DFT results

We ran PBEsol on the (112̄0) surface of Al₂InNAs₂ (P3m1) (5.8 Å film) and found that its E_vac − E_CBM is 4.53 eV. We ran r2SCAN+rVV10 on the (100) surface of AgGaO2 (Pna21) (13.6 Å film) (remark: doubtful: it includes the strain energy of another functional's geometry) and found that its surface energy σ is 1.16 J/m². We ran mBEEF on Pd9Ni2Te (P4/mmm) (remark: doubtful: the run may have ended in a false, metastable or unconverged electronic or spin state) and found that its near-Fermi-level density of states (DOS, window half-width ≈ 0.4 eV) is 1.027 states/eV per atom, its near-EF spin polarization is -38.84 % and its maximum local spin moment is 1.052 μ_B. We ran WC on Nb substituting for Co in CoPt3 (Pm-3m) (25% Nb) and found that its near-Fermi-level density of states (DOS, window half-width ≈ 0.4 eV) is 1.285 states/eV per atom, its near-EF spin polarization is -45.37 %, its net spin magnetisation per cell is 8.527 μ_B and its maximum local spin moment is 2.016 μ_B. When a N-for-O substitution in Cd₂La₂PSbO₂ (P4mm) (1 in 8) is calculated with HSE06, the theoretical widest gap in the density of states around EF is 1.088 eV and the theoretical electronic gap between occupied and empty levels is 0.000 eV. We ran PBEsol+DMFT on a Hf-for-Nb substitution (site 2 of 2) in Nb₂MnS₄Se₂ (P3m1) (1 in 8) (remark: not the ground state) and found that its largest long-lived d-shell local moment in the paramagnetic state is 2.920 μ_B and its maximum instantaneous local moment of a d shell is 3.217 μ_B. When an In-for-Au substitution in Sn₃AuBa (I4mm) (1 in 5) is calculated with r2SCAN+SOC (remark: doubtful: it includes the strain energy of another functional's geometry), the energy of substitution is 1.04 eV. We ran MACE-MPA-0 (machine-learned potential) on a N-for-O substitution (site 2 of 5) in HfScLuO₅ (Cmc2₁) (1 in 20) and found that its energy of substitution is 4.55 eV. When a neutral Zr-site vacancy (site 2 of 2) in Zr₃CaN₄ (P6₃/mmc) (48-atom cell) is calculated with r2SCAN, the average displacement of first-nearest-neighbor atoms away from the defect site is 0.218 Å and the largest host-atom relaxation distance is 0.264 Å. We ran HSE06 on the (101̄1) surface of Sn₄AgRh₂ (R3̄m) (3.6 Å film) and found that its near-Fermi-level density of states (DOS, window half-width ≈ 0.2 eV) is 0.503 states/eV per atom. We ran r2SCAN on a neutral B interstitial in Hf3C2Si (P63/mmc) (36-atom cell, from the pure elements) and found that its formation energy E_f is -0.25 eV. We ran HSE06 on the (100) surface of GaInNa₂Se₄ (I4̄) (13.4 Å film) and found that its E_vac − E_CBM is 3.81 eV. We ran HSE06 on a Ga-for-Sn substitution in SnBePAs (I2₁2₁2₁) (1 in 8) and found that its theoretical widest gap in the density of states around EF is 1.353 eV and its theoretical electronic gap between occupied and empty levels is 0.000 eV. We ran PBEsol on a (101̄0)-oriented slab of YBa₂S₃ (about 14 Å thick (on the ordered crystal's own axes), with Sr for the outermost Ba) and found that its near-Fermi-level density of states (DOS, window half-width ≈ 0.2 eV) is 0.330 states/eV per atom. We ran r2SCAN on a neutral Fe-site vacancy (14-fold site) in AlCoFe (P3m1) (36-atom cell) and found that its average displacement of first-nearest-neighbor atoms away from the defect site is -0.034 Å and its largest host-atom relaxation distance is 0.194 Å. We ran r2SCAN+D3(BJ) on Sn₃S₂Se₄ (C2/m) (remark: doubtful) and found that its me* is 0.36 m_e. When a (001)-oriented slab of Nb₂Ta (about 10 Å thick, with Hf for the outermost Nb) is calculated with LDA, the work function Φ is 3.67 eV. We ran r2SCAN+rVV10 on the (100) surface of Mg2Rh2Al (P4/mbm) (6.3 Å film) and found that its work function Φ is 3.86 eV. We ran r2SCAN on the (110) surface of Ga₅PtRh₄ (P4/mmm) (8.3 Å film) and found that its surface energy σ is 1.38 J/m². When Nb8Mn (I4/mmm) is calculated with r2SCAN-L, the near-Fermi-level density of states (DOS, window half-width ≈ 0.2 eV) is 1.206 states/eV per atom. We ran PBEsol+DMFT on a Li-for-Ni substitution in Al₃NiPtCo (P4/mmm) (1 in 8) and found that its largest long-lived d-shell local moment in the paramagnetic state is 0.215 μ_B and its maximum instantaneous local moment of a d shell is 1.327 μ_B. When the (112̄0) surface of Hf₄C₃ (R3̄m) (8.2 Å film) is calculated with LDA (remark: doubtful: it includes the strain energy of another functional's geometry), the surface energy σ is 3.44 J/m². We ran BLYP on a S-for-O substitution (next to 2 B) in YBO₂Se (Cmc2₁) (1 in 12) (remark: doubtful: it includes the strain energy of another functional's geometry) and found that its energy of substitution is 4.03 eV. We ran r2SCAN on a Si-for-Al substitution in AlZn₂Pt (P6₃/mmc) (1 in 8) and found that its cell length a is 4.208 Å, its lattice parameter c is 8.028 Å, its mean distance between the dopant and its 3 nearest neighbours is 2.362 Å and its relative change in volume per atom is -0.385 %. When Au₄AgMgCa (I4̄m2) is calculated with PET-OMAD-S (machine-learned potential), the average volume per atom is 18.9 Å³/atom. When an Ag-for-In substitution (11-fold site) in In₆Au₄Ba (P6̄m2) (1 in 18) is calculated with TM, the near-Fermi-level density of states (DOS, window half-width ≈ 0.4 eV) is 0.366 states/eV per atom. We ran mBEEF on the (010) surface of Cd2HgTe3 (Cc) (20.7 Å film) and found that its E_vac − E_CBM is 4.63 eV. When Cd2HgS3 (Imm2) is calculated with HSE12 (remark: doubtful: the k-mesh, or the interpolation on it, may be too coarse), the reflectance at 589 nm is 22.09 % and the n(589 nm) is 2.739. When a Cl-for-P substitution in Co₂TaP₂ (P3̄m1) (1 in 12) is calculated with PBEsol, the energy of substitution is 3.24 eV. When NiFe₃Mn (R3m) is calculated with PET-OMat-S (machine-learned potential), the single-crystal elastic constant C44 is 78.07 GPa, the Poisson's ratio (Hill) is 0.188, the longitudinal sound speed in the polycrystalline material is 5.058 km s⁻¹, the transverse acoustic velocity vT in polycrystalline form is 3.136 km s⁻¹ and the elastic Debye temperature θD is 468.4 K. We ran vdW-DF2 on a Sc-for-Ti substitution in TiZn₂O₄ (P4₃22) (1 in 4) (remark: doubtful: the moment doesn't fit the electron count, so bands are partly filled on this k-mesh) and found that its net spin magnetisation per cell is 0.584 μ_B and its maximum local spin moment is 0.043 μ_B. When IrCoGe4 (P4/mmm) is calculated with r2SCAN, the near-Fermi-level density of states (DOS, window half-width ≈ 0.4 eV) is 0.407 states/eV per atom.